Computed values

formula  case  method  remark  result
an antiparallel bilayer of PtSe2 on SnS2 in AbC AcB stacking  sites lettered from the bottom, anions in capitals, strained to a common lattice  HSE06 on r2SCAN+rVV10 geometries  not checked against measurements  valence-band maximum (VBM) at Γ vs. vacuum above the slab -6.057 eV; VBM weight on layer 1 from the bottom 0.00 %; VBM weight on layer 2 from the bottom 100 %; M-point conduction-band minimum (CBM) measured from the upper-surface vacuum level -4.944 eV; wavefunction weight on layer 1 from the bottom at the conduction band edge Ec 96 %; wavefunction weight on layer 2 from the bottom at the conduction band edge Ec 4 %
antiparallel-stacked ZrSe2 bilayer in the AbC AcB configuration  site order: bottom to top, uppercase = anion  HSE06 on r2SCAN+rVV10 geometries  not checked against measurements  valence-band maximum (VBM) at Γ vs. vacuum above the slab -6.124 eV; VBM weight on layer 1 from the bottom 74 %; VBM weight on layer 2 from the bottom 26 %; M-point conduction-band minimum (CBM) measured from the upper-surface vacuum level -4.998 eV; wavefunction weight on layer 1 from the bottom at the conduction band edge Ec 2 %; wavefunction weight on layer 2 from the bottom at the conduction band edge Ec 98 %
monolayer MoS2 on a polar monolayer of CuInP2S6  2×2 on 1×1 cells, the polar layer strained to fit, the polar layer's dipole towards MoS2, which lies on its side with the Cu  r2SCAN+rVV10  not checked against measurements  valence band maximum relative to the vacuum above (at 0.06 of the way from Γ to K in the supercell's folded zone) -6.117 eV; VBM weight on layer 1 from the bottom 6 %; VBM weight on layer 2 from the bottom 94 %; E_CBM − E_vac (top-side vacuum, Γ of the supercell BZ) -4.546 eV; wavefunction weight on layer 1 from the bottom at the conduction band edge Ec 96 %; wavefunction weight on layer 2 from the bottom at the conduction band edge Ec 4 %
antiparallel bilayer of GaS on H-MoTe2 in AbA BaaB stacking  stacking written from the bottom layer up, anion sites capitalized, lattice mismatch fully accommodated by strain  rev-vdW-DF2 with spin-orbit coupling  not checked against measurements  VBM at K relative to the vacuum level above -5.021 eV; VBM weight on layer 1 from the bottom 100 %; VBM weight on layer 2 from the bottom 0.00 %; K-valley conduction band edge Ec relative to the vacuum level on the upper side -4.084 eV; wavefunction weight on layer 1 from the bottom at the conduction band edge Ec 100 %; wavefunction weight on layer 2 from the bottom at the conduction band edge Ec 0.00 %
5-layer stack of BN in Ab Ca Bc Ca Ab stacking  site order: bottom to top, uppercase = anion  rev-vdW-DF2  not checked against measurements  valence band edge Ev relative to the vacuum above the top surface -5.813 eV; conduction band edge with respect to the vacuum level above the slab -1.622 eV
vdW stack of 4 WS2 monolayers in AbA/BcB/AbA/BaB registry  site order: bottom to top, uppercase = anion  DFT-LDA  not checked against measurements  valence band edge Ev relative to the vacuum above the top surface -5.266 eV; conduction band edge with respect to the vacuum level above the slab -4.279 eV
4-layer stack of H-MoTe2 in AbA BcB CaC AcA stacking  site order: bottom to top, uppercase = anion  rev-vdW-DF2 with spin-orbit coupling  not checked against measurements  VBM at K relative to the vacuum level above -4.960 eV; VBM weight on layer 1 from the bottom 0.00 %; VBM weight on layer 2 from the bottom 0.00 %; VBM weight on layer 3 from the bottom 8 %; VBM weight on layer 4 from the bottom 92 %; conduction-band minimum (CBM) located 0.60 of the way from Γ to K, measured from the upper-surface vacuum level -4.179 eV
bilayer of H-WSTe (Te-W-S from the bottom) on WSe2 in AbA BcB stacking  stacking written from the bottom layer up, anion sites capitalized, lattice mismatch fully accommodated by strain  rev-vdW-DF2 with spin-orbit coupling  not checked against measurements  VBM energy at 0.06 of the way from Γ to K, with the vacuum level above the slab set to zero -5.948 eV; VBM weight on layer 1 from the bottom 3 %; VBM weight on layer 2 from the bottom 97 %; conduction-band minimum (CBM) located 0.56 of the way from Γ to K, measured from the upper-surface vacuum level -5.205 eV; wavefunction weight on layer 1 from the bottom at the conduction band edge Ec 84 %; wavefunction weight on layer 2 from the bottom at the conduction band edge Ec 16 %
single-layer Ga2S3 with an α-In2Se3-type structure  under +4% biaxial strain, relaxed from a polar initial structure, fourfold-coordinated metal at the bottom and sixfold-coordinated metal on top  PBEsol with spin-orbit coupling  not checked against measurements  vacuum-aligned VBM (top-side vacuum, at fractional distance 0.40 from Γ to M) -7.000 eV; conduction band edge at Γ with respect to the vacuum level above the slab -5.624 eV
AbA BcB CbC BaB polytype of 4-layer MoS2  site order: bottom to top, uppercase = anion  rev-vdW-DF2 with spin-orbit coupling  not checked against measurements  valence-band maximum (VBM) at Γ vs. vacuum above the slab -5.615 eV; VBM weight on layer 1 from the bottom 7 %; VBM weight on layer 2 from the bottom 33 %; VBM weight on layer 3 from the bottom 44 %; VBM weight on layer 4 from the bottom 16 %; conduction-band minimum (CBM) located 0.53 of the way from Γ to K, measured from the upper-surface vacuum level -4.643 eV
antiparallel bilayer of GaSe-type AlS on H-MoTe2 in AbA CbbC stacking  stacking written from the bottom layer up, anion sites capitalized, lattice mismatch fully accommodated by strain  optB86b-vdW  not checked against measurements  valence band edge Ev relative to the vacuum above the top surface -4.984 eV; conduction band edge with respect to the vacuum level above the slab -4.294 eV
3-layer WSe2 with AbA BaB AbA stacking  site order: bottom to top, uppercase = anion  HSE06 on r2SCAN+rVV10 geometries  not checked against measurements  valence-band maximum (VBM) at Γ vs. vacuum above the slab -5.305 eV; VBM weight on layer 1 from the bottom 21 %; VBM weight on layer 2 from the bottom 58 %; VBM weight on layer 3 from the bottom 21 %; conduction-band minimum (CBM) located 0.53 of the way from Γ to K, measured from the upper-surface vacuum level -3.572 eV; wavefunction weight on layer 1 from the bottom at the conduction band edge Ec 25 %
an antiparallel bilayer of SnS2 on GaSe in AbbA BaC stacking  sites lettered from the bottom, anions in capitals, strained to a common lattice  optB86b-vdW  not checked against measurements  valence band edge Ev relative to the vacuum above the top surface -6.073 eV; conduction band edge with respect to the vacuum level above the slab -5.502 eV
a parallel bilayer of SnSe2 on ZrSe2 in AbC AbC stacking  sites lettered from the bottom, anions in capitals, strained to a common lattice  rev-vdW-DF2  not checked against measurements  valence band edge Ev relative to the vacuum above the top surface -5.885 eV; conduction band edge with respect to the vacuum level above the slab -5.509 eV
a stack of α-In2Se3-type Ga2Se3 (fourfold side up), α-In2Se3-type Ga2Se3 (fourfold side down) and α-In2Se3-type Ga2Se3 (fourfold side down) (bottom to top) in AcBbA BcCaB CaAbC stacking  sites lettered from the bottom, anions in capitals  rev-vdW-DF2 with spin-orbit coupling  not checked against measurements; rough, as the gap is nearly or fully closed  vacuum-aligned VBM (top-side vacuum, at fractional distance 0.29 from Γ to M) -6.163 eV; VBM weight on layer 1 from the bottom 0.00 %; VBM weight on layer 2 from the bottom 0.00 %; VBM weight on layer 3 from the bottom 100 %; conduction band edge at Γ with respect to the vacuum level above the slab -6.195 eV; wavefunction weight on layer 1 from the bottom at the conduction band edge Ec 42 %
antiparallel bilayer of MoSe2 in AbA CbC stacking  site order: bottom to top, uppercase = anion  rev-vdW-DF2  not checked against measurements  valence band edge Ev relative to the vacuum above the top surface -5.401 eV; conduction band edge with respect to the vacuum level above the slab -4.151 eV
4-layer stack of InSe in AbbA CaaC AccA CaaC stacking  site order: bottom to top, uppercase = anion  HSE06 on r2SCAN+rVV10 geometries  not checked against measurements  VBM energy at 0.11 of the way from Γ to K, with the vacuum level above the slab set to zero -5.948 eV; VBM weight on layer 1 from the bottom 16 %; VBM weight on layer 2 from the bottom 37 %; VBM weight on layer 3 from the bottom 34 %; VBM weight on layer 4 from the bottom 14 %; conduction band edge at Γ with respect to the vacuum level above the slab -4.419 eV
an antiparallel bilayer of boron phosphide on MoS2 in AbA Cb stacking  sites lettered from the bottom, anions in capitals, strained to a common lattice  HSE06 on r2SCAN+rVV10 geometries  not checked against measurements  VBM at K relative to the vacuum level above -5.442 eV; VBM weight on layer 1 from the bottom 10 %; VBM weight on layer 2 from the bottom 90 %; K-valley conduction band edge Ec relative to the vacuum level on the upper side -4.146 eV; wavefunction weight on layer 1 from the bottom at the conduction band edge Ec 38 %; wavefunction weight on layer 2 from the bottom at the conduction band edge Ec 62 %
antiparallel-stacked HfS2 bilayer in the AbC AcB configuration  biaxially strained by -4%, stacking written from the bottom layer up, anion sites capitalized  rev-vdW-DF2 with spin-orbit coupling  not checked against measurements  valence-band maximum (VBM) at Γ vs. vacuum above the slab -5.994 eV; VBM weight on layer 1 from the bottom 85 %; VBM weight on layer 2 from the bottom 15 %; M-point conduction-band minimum (CBM) measured from the upper-surface vacuum level -5.540 eV; wavefunction weight on layer 1 from the bottom at the conduction band edge Ec 1 %; wavefunction weight on layer 2 from the bottom at the conduction band edge Ec 99 %
monolayer of NbOBr2 isostructural with NbOI2  subjected to -2% biaxial strain, after structural optimization of a polar input geometry  PBEsol with spin-orbit coupling  not checked against measurements; it has no polar well  VBM at S relative to the vacuum level above -5.658 eV; conduction band edge at Γ with respect to the vacuum level above the slab -4.929 eV
a 4-layer stack of MoSi2N4 in AbBcBbA BcCaCcB AbBcBbA BcCaCcB stacking  sites lettered from the bottom, anions in capitals  r2SCAN+rVV10  not checked against measurements  valence-band maximum (VBM) at Γ vs. vacuum above the slab -5.301 eV; VBM weight on layer 1 from the bottom 10 %; VBM weight on layer 2 from the bottom 11 %; VBM weight on layer 3 from the bottom 74 %; VBM weight on layer 4 from the bottom 5 %; K-valley conduction band edge Ec relative to the vacuum level on the upper side -3.562 eV
AbA-CbC-stacked antiparallel bilayer with MoSe2 on top of WSe2  stacking written from the bottom layer up, anion sites capitalized, lattice mismatch fully accommodated by strain  HSE06 on r2SCAN+rVV10 geometries  not checked against measurements  VBM at K relative to the vacuum level above -5.508 eV; VBM weight on layer 1 from the bottom 100 %; VBM weight on layer 2 from the bottom 0.00 %; K-valley conduction band edge Ec relative to the vacuum level on the upper side -3.811 eV; wavefunction weight on layer 1 from the bottom at the conduction band edge Ec 0.00 %; wavefunction weight on layer 2 from the bottom at the conduction band edge Ec 100 %
bilayer heterojunction with a WS2 top layer and a polar CuBiP2S6 bottom layer  2×2 on 1×1 supercell, polar layer strained to match, polarization pointing away from WS2, which sits on the Cu-free side  r2SCAN+rVV10  not checked against measurements  valence band maximum relative to the vacuum above (at Γ in the supercell's folded zone) -5.875 eV; VBM weight on layer 1 from the bottom 6 %; VBM weight on layer 2 from the bottom 94 %; conduction band minimum relative to the vacuum above (at K in the supercell's folded zone) -4.167 eV; wavefunction weight on layer 1 from the bottom at the conduction band edge Ec 89 %; wavefunction weight on layer 2 from the bottom at the conduction band edge Ec 11 %
WS2/Ga2S3 heterobilayer with polar α-In2Se3-type Ga2S3  2×2 on √3×√3 R30°, polar layer lattice-matched by strain and polarized away from WS2, contact on its octahedral side  r2SCAN+rVV10  not checked against measurements  valence band maximum relative to the vacuum above (at Γ in the supercell's folded zone) -5.947 eV; VBM weight on layer 1 from the bottom 7 %; VBM weight on layer 2 from the bottom 93 %; E_CBM − E_vac (top-side vacuum, Γ of the supercell BZ) -5.162 eV; wavefunction weight on layer 1 from the bottom at the conduction band edge Ec 96 %; wavefunction weight on layer 2 from the bottom at the conduction band edge Ec 4 %